Computed values

1. W2NiB2 [Immm]: r2SCAN meta-GGA elongation of the equilibrium shape 1.03, flatness of the equilibrium shape 1.04, share of the equilibrium shape on its main form of face 52.7 %, mean surface energy of the equilibrium shape 3.30 J/m², formation energy of a 5 nm particle -0.187 eV per atom, sphericity of the equilibrium shape 0.94
2. CoIn4 [P4/mmm]: r2SCAN meta-GGA formation energy 0.06 eV per atom
3. CsI3 [Pnma]: r²SCAN+rVV10 shear modulus 5 GPa, Young's modulus 12 GPa
4. Zr2(CN2)N2 [P-3m1]: r²SCAN+rVV10 shear modulus 26 GPa, Young's modulus 75 GPa
5. Ca4Bi2O [I4/mmm]: G0W0 from r²SCAN (with r²SCAN's spin-orbit coupling added) calculated least direct gap by G0W0 with spin-orbit coupling 1.78 eV, calculated excess of the least direct gap over the band gap by G0W0 with spin-orbit coupling 0.29 eV
6. RbPbPS4 [P212121]: r2SCAN meta-GGA shear modulus 7 GPa, Young's modulus 18 GPa
7. K3Hg8In3 [Immm]: r²SCAN+rVV10 bulk modulus 30 GPa
8. Y6UO12 [R-3]: HSE06 hybrid DFT calculated band gap 3.76 eV
9. Ir3Se8 [R-3]: r²SCAN+rVV10 volume 19.5 Å³ per atom
10. LaP5 [P21/m], (001) face: RPBE adsorption energy of CO by RPBE -0.35 eV
11. Ca3Cu2Al7 [R-3m], (11-26) face: r2SCAN meta-GGA surface energy 1.08 J/m²
12. Cu15CdGa4 [P4/mmm], (001) face: DFT (PBEsol) surface energy 1.30 J/m²